Simulation summary

[r2SCAN+U+rVV10] AsNiO7Re in P-3: shear modulus = 47 GPa, Young's modulus = 115 GPa
[r2SCAN] Ir4La3 in R-3: ρ_calc = 12.21 g/cm³, E_compound − E_competing phases = 245 meV/atom, E_coh per atom = 6.29 eV per atom, total density of states (TDOS) at E_F = 0.75 per eV per atom
[r2SCAN] Au11Cu5Pd4 in C2/m: net magnetic moment μ = 0.0 μB/atom
[r2SCAN] α-Zn2V2O7 in C2/c: ρ_calc = 3.95 g/cm³, E_compound − E_competing phases = -20 meV/atom, E_coh per atom = 5.17 eV per atom